Calculations on a sheet of MoSeTe with r2SCAN meta-GGA (remark: doubtful) yield a D(E) averaged from about 0.2 eV below to about 0.2 eV above EF of 0.163 states/eV per atom.

Calculations on orthorhombic PbSiGe₂ (Pmm2) with GGA-PBEsol yield a D(E) averaged from about 0.2 eV below to about 0.2 eV above EF of 0.076 states/eV per atom.